Computed values

A surface Al atom (bonded to 4 O, and to N of the adsorbate; 1.7 Å below the adsorbate-free surface's top heavy atom) beside intact adsorbed Zr(NEtMe)4 on amorphous Al₂O₃ surface with OH at an areal density of 7.2 nm⁻² (coverage 0.45 × 10¹⁴ cm⁻²) was studied in HSE06 ΔSCF on r²SCAN+rVV10 geometries (remark: its lab check passed, but had no case like this; one small patch, and a learned potential made the glass; the surface is metastable, as it has a lower form; at best metastable, as a reacted form is lower; a bond of the surface opens), where its Al 2p3/2 relative binding energy (substrate line set to zero) equals 0.37 eV.
Within HSE06 ΔSCF on r²SCAN+rVV10 geometries, a surface Al atom (bonded to 3 N, and to Cl of the adsorbate; 1.7 Å below the adsorbate-free surface's top heavy atom) beside intact adsorbed HCl on AlN(0001) surface with three F atoms per four surface Al atoms (coverage 1.00 × 10¹⁴ cm⁻²) (remark: its lab check passed, but had no case like this; the slab has an unscreened polarization field; the slab's own field lowers the top's lines by roughly 0.55 eV against the substrate's; at best metastable, as a reacted form is lower; a bond of the surface opens) is found to have an Al 2p3/2 relative binding energy (substrate line set to zero) of 0.45 eV.
An Al atom (in AlCl2; bonded to 2 Cl, and to 2 O of the surface) of the adsorbed product of the step O-H* + AlCl3 → O-AlCl2* + HCl on Ge(100)-(2×1) slab with one OH at the same end of every dimer in a row and one H at the opposite end (coverage 0.78 × 10¹⁴ cm⁻²) was studied in PBEsol ΔSCF on r²SCAN+rVV10 geometries (remark: not checked against measurements; the product may have lower forms), where its E_B(Al 2p3/2) − E_B(Al 2p3/2 of Al bonded to 3 Cl in gas-phase AlCl₃) equals -3.59 eV.
An Al atom (bonded to O and 2 C, and to 2 Cu of the surface) of intact adsorbed AlMe2(OiPr) on uncovered (111) face of copper (coverage 0.67 × 10¹⁴ cm⁻²) was studied in r²SCAN ΔSCF on r²SCAN+rVV10 geometries (remark: not checked against measurements), where its core-level Al 2p3/2 binding-energy shift (relative to Al bonded to O and 2 C in gaseous AlMe2(OiPr), after adding the adsorbate-free surface's work function) equals -2.29 eV, its initial-state part of the Al 2p3/2 shift (relative to Al bonded to O and 2 C in gaseous AlMe2(OiPr), after adding the adsorbate-free surface's work function) equals 0.47 eV and its final-state (screening) part of the Al 2p3/2 shift (relative to Al bonded to O and 2 C in gaseous AlMe2(OiPr), after adding the adsorbate-free surface's work function) equals -2.76 eV.
An Al atom (in C2H6Al; bonded to 2 C, and to 3 Rh of the surface) of the adsorbed product of the step AlMe3 → AlMe2* + Me* on uncovered (111) face of rhodium (coverage 1.01 × 10¹⁴ cm⁻²) was studied in PBEsol ΔSCF on r²SCAN+rVV10 geometries (remark: not checked against measurements; the product may have lower forms), where its core-level Al 2p3/2 binding-energy shift (relative to Al bonded to 3 C in gaseous AlMe3, after adding the adsorbate-free surface's work function) equals -1.49 eV.
An Al atom (in CH3AlCl; bonded to C and Cl, and to 2 Si of the surface) of reacted AlMe2Cl (split into CH3AlCl (on Si) and CH3 (on Si)) on bare Si(111), with adatoms and rest atoms (2×2) (coverage 0.65 per nm²) was studied in PBEsol ΔSCF on r²SCAN+rVV10 geometries (remark: not checked against measurements; the real surface's full reconstruction is left out; other products may be lower), where its Al 2p3/2 core-level shift with respect to Al bound to 2 C and Cl in gaseous dimethylaluminum chloride equals -2.21 eV.
An Al atom (bonded to 2 C and Cl, and to 3 W of the surface) of intact adsorbed AlMe2Cl on bare W(110) (coverage 0.88 per nm²) was studied in r²SCAN ΔSCF on r²SCAN+rVV10 geometries (remark: not checked against measurements; at best metastable, as a reacted form is lower), where its ΔBE(Al 2p3/2) vs. Al bonded to 2 C and Cl in AlMe2Cl(g) (adsorbate-free surface work function added) equals -2.83 eV, its initial-state part of the Al 2p3/2 shift (relative to Al bonded to 2 C and Cl in gaseous AlMe2Cl, after adding the adsorbate-free surface's work function) equals 0.14 eV and its final-state (screening) part of the Al 2p3/2 shift (relative to Al bonded to 2 C and Cl in gaseous AlMe2Cl, after adding the adsorbate-free surface's work function) equals -2.97 eV.
An Al atom (in AlCl; bonded to Cl, and to 3 O of the surface) of the adsorbed product of the step O-H* + O-AlCl2* → (O)2AlCl* + HCl (earlier: AlCl3 monomer binds at O-H and loses Cl as HCl) on amorphous InGaZnO₄ surface with OH at an areal density of 6.9 nm⁻² (coverage 0.86 × 10¹⁴ cm⁻²) was studied in r²SCAN ΔSCF on r²SCAN+rVV10 geometries (remark: not checked against measurements; one small patch, and a learned potential made the glass; the surface is metastable, as it has a lower form; the product may have lower forms), where its E_B(Al 2p3/2) − E_B(Al 2p3/2 of Al bonded to 3 Cl in gas-phase AlCl₃) equals -4.24 eV, its initial-state component of the Al 2p3/2 binding energy shift with respect to Al coordinated by 3 Cl atoms in gaseous AlCl₃ equals -3.19 eV and its final-state relaxation contribution to the Al 2p3/2 chemical shift from aluminum bonded to 3 chlorine atoms in the free AlCl₃ molecule equals -1.05 eV.